crystal; space group; system; functional; mean in-plane stress (negative in compression) [GPa]
In2AlN2As; P3m1; -2% biaxial strain in the (0001) plane; DFT-PBEsol; -3.822